Calculated properties

At the rev-vdW-DF2 level, the reaction Si2H6* → 2 SiH3* on Si-terminated tetragonal MoSi2(112) precovered with 12.1 O per nm² (1.24 nm² cell) (remark: this method missed its lab check on clean surfaces' barriers; the layer has a lower arrangement that the search missed; the surface itself rearranges; the layer rearranges into a lower form than its reference; may include a further rebuilding of the surface; only an estimate, as no saddle converged; it binds differently on the clean surface) shows a transition-state destabilisation relative to the clean surface, both energies referenced to the gas (positive = less stable) of 1.31 eV.
According to DD-r²SCAN, indium on a lattice site paired with a fluorine interstitial in Si (in its lowest form at each charge) has a minimum principal component of the elastic dipole tensor for q = 0 (positive = expansive) of 10.7 eV, a second-largest principal component of the elastic dipole tensor for charge state 0 (positive if the defect expands the lattice) of 12.1 eV and a largest eigenvalue of the defect force-dipole tensor at charge 0 (positive when the defect expands the lattice) of 20.2 eV.
According to rev-vdW-DF2, SiCl2 adsorbed on Si-terminated ZrSi2(021) (axes c < a < b) (remark: this method missed its lab check) has an E_ad (negative = bound) of -2.33 eV and an E_form (ref. HCl(g), SiH₄(g), H₂(g)) of -2.52 eV.
At the r2SCAN level, N_O in a-In₂O₃ (at an O site originally bonded to In at 2.17 Å, In at 2.18 Å, In at 2.29 Å, In at 2.37 Å) (remark: a learned potential made the glass; not checked against measurements, and a related check on crystals missed; a single hole may be bound too weakly; one site in one model) shows a charge-state transition level (+/0) under the CBM of -0.31 eV and a charge-state transition level (+/0) referenced to the VBM of 1.40 eV.
According to harmonic transition-state theory on RPBE//rev-vdW-DF2, the reaction Ru(acac)3* + O* → Ru(CH3C(O)CHC(CH2)O)(acac)2* + OH* on Ru(0001) precovered with 5.0 O per nm² (1.59 nm² cell, acac: acetylacetonate) (remark: may be too fast, as any rise to the separated fragments isn't counted) has a log10 of the forward rate constant in site⁻¹ s⁻¹ at 200 °C and unit coverages of 2.9, a log10 of the forward rate constant in site⁻¹ s⁻¹ at 300 °C and unit coverages of 4.6 and a log10 of the forward rate constant in site⁻¹ s⁻¹ at 400 °C and unit coverages of 5.8.
At the ωB97M-V//ωB97X-D3(BJ) level, the gas-phase dissociation Ge(CH2SiMe3)Cl3 → GeCl3 + CH2SiMe3 (remark: not checked against measurements) shows a D_0 of 3.43 eV.
At the scalar-relativistic ωB97M-V level, an isolated Cd⁰–In⁰ atom pair (lowest electronic state found, head-on collision, by centre-of-mass energy) (remark: not checked against measurements) shows a minimum interatomic separation R_min in a collision at 1000 eV of 0.718 Å and a minimum interatomic separation R_min in a collision at 3000 eV of 0.519 Å.
According to transition-state theory on rev-vdW-DF2 on r²SCAN+rVV10 geometries, one Kr atom in HfO₂ (amorphous) (remark: not checked against measurements; a learned potential made the glass; uncertain by an order of magnitude or more; a real film may be far more permeable; in some cells the gas only turns or shifts at the saddle, or the barrier is only a lower bound for its path, or a lower path may be missing, or one of the path's saddles is unconfirmed, so the barrier may be too low) has a log₁₀[P/(mol m⁻¹ s⁻¹ Pa⁻¹)] for the dilute gas at 25 °C, 5-cell median of -123.0, a log₁₀[P/(mol m⁻¹ s⁻¹ Pa⁻¹)] for the dilute gas at 200 °C, 5-cell median of -82.8 and a log₁₀[P/(mol m⁻¹ s⁻¹ Pa⁻¹)] for the dilute gas at 400 °C, 5-cell median of -62.5.
At the PBEsol level, a single Mg atom adsorbed at a close-packed step of Mo(110) (remark: the same calculation in r2SCAN+rVV10 missed its lab check on metal adatoms) shows a step-foot adsorption energy, E_ads = E(slab+atom) − E(slab) − E(atom) of -2.776 eV.
At the HSE06-D3(BJ)//r²SCAN+rVV10 level, the etch step Cl2(g) → Cl (on 1 As) + Cl (on 1 Ga) (Cl2 breaking its Cl-Cl bond) on bare GaAs(110) surface (1.35 nm² cell) (remark: not checked against measurements) shows a product energy with respect to the separated reactants of -2.91 eV.
At the ωB97M-V//ωB97X-D3(BJ) level, the unimolecular decomposition of the free GeCl₂(OH₂) cation to Cl + GeCl(OH₂)⁺ (remark: not checked against measurements) shows a reaction energy for dissociation at 0 K of 1.44 eV.
At the B2GP-PLYP-D3(BJ)//ωB97X-D3(BJ) level, gas-phase AlOBr fragmenting into AlBr and atomic oxygen (remark: not checked against measurements) shows a D_0 of 4.40 eV.
At the HSE06 (relaxed in HSE06) level, interstitial fluorine in amorphous indium gallium zinc oxide (In:Ga:Zn = 4:1:1) (at a site where it rests at charge -1 as a fluoride ion, with F bonded to In at 2.11 Å, In at 2.15 Å, In at 2.64 Å, Fermi level at the conduction band minimum, against ½F2) (remark: a learned potential made the glass; not checked against measurements; one site in one model) shows a defect formation energy E^f[X^q] for q = -1 of -3.05 eV.
At the B2GP-PLYP-D3(BJ)//ωB97X-D3(BJ) level, the appearance of Cl⁺ from gaseous SiCl₃(NCO) under electron impact (co-products: SiCl₂(NCO) + 2 e⁻) (remark: not checked against measurements) shows a thermodynamic threshold (T = 0 K) of 17.57 eV.
At the a collision-limit estimate on CCSD(T)//PBE0-D3(BJ) level, the gas-phase reaction Rh(allyl)(CO)2 → Rh(CO)2 + allyl (remark: not checked against measurements; the program warned about an electronic state) shows a maximum possible log10 k∞ at 200 °C, k∞ in s⁻¹ of -17.5, a maximum possible log10 k∞ at 300 °C, k∞ in s⁻¹ of -10.9 and a maximum possible log10 k∞ at 400 °C, k∞ in s⁻¹ of -6.3.
According to r2SCAN, an O atom (bonded to 2 Ga and 1 Zn; 4.00 Å from the defect) at interstitial H (charge +1; as a hydroxyl; nearest metals Zn at 2.2 Å, Ga at 2.5 Å, Ga at 2.8 Å, Zn at 2.8 Å and In at 3.0 Å) in a-InGaZnO (In:Ga:Zn = 3:1:2) (remark: such values missed their lab check; a learned potential made the glass) has a ¹⁷O C_Q of 4.65 MHz and a η (EFG) of 0.59.